First-principles data

Calculations on CsVOCl₄ (space group C2, no. 5) with HSE06 yield a formation energy from the elements of -1.7 eV/atom.
Calculations on ZrTa5Pt2 (space group P-4m2) (on the lattice of TiTa5Pt2) with r2SCAN yield a density of states N(E) averaged over approximately EF ± 0.2 eV of 0.652 states/eV per atom.
Calculations on tricopper silicide (Cu₃Si) (space group Pmm2, no. 25) with HISS yield a density of states N(E) averaged over approximately EF ± 0.2 eV of 0.201 states/eV per atom and a mean Fermi speed of 11.55 10⁵ m/s.
With BEEF-vdW, we obtain for Ti₄Mo₃Cu (space group Pmmm, no. 47) (remark: doubtful: it includes the strain energy of another functional's geometry) a formation energy from the elements of -0.1 eV/atom.
Calculations on SiSn (space group P3m1, no. 156) with vdW-DF-cx yield a density of states N(E) averaged over approximately EF ± 0.2 eV of 0.198 states/eV per atom.
Calculations on LaThN₂I (space group P2₁/m, no. 11) (P = 1 GPa) with r2SCAN (remark: without LO-TO splitting) yield a highest phonon wavenumber at q = 0 (without LO–TO splitting) of 605 cm^-1.
Calculations on Ga4PAs2Sb (space group I-4) with r2SCAN yield a minimum optical phonon frequency ω_min at the Γ point (imaginary modes negative) of 78.95 cm^-1.
With PET-OMAD-S (machine-learned potential), we obtain for SnSi₄C₅ (space group I4̄m2, no. 119) an elastic tensor component C44 of 174.9 GPa, a Hill-averaged Poisson ratio of 0.202, an empirical Vickers hardness estimate of 22.00 GPa, a longitudinal wave velocity of the polycrystalline aggregate of 9.562 km s⁻¹, a transverse acoustic velocity vT in polycrystalline form of 5.844 km s⁻¹ and a Debye temperature from elastic wave velocities of 855.4 K.
With MACE-MPA-0 (machine-learned potential), we obtain for Ba₂Bi₃ (space group Immm, no. 71) (+1% biaxial strain parallel to (001)) a strain energy of 1.917 meV/atom and an average in-plane stress (tensile positive) of 0.767 GPa.
With HSE06, we obtain for LaZrAs (space group P4/nmm, no. 129) a calculated band gap of 0.0 eV.
With AM05, we obtain for sodium bismuth tetrafluoride (NaBiF₄) (space group P4/mmm, no. 123) a volume per atom of 15 Å³/atom.
With r2SCAN, we obtain for RuPdAs (space group F4̄3m, no. 216) (remark: without LO-TO splitting) a highest phonon wavenumber at q = 0 (without LO–TO splitting) of 240 cm^-1.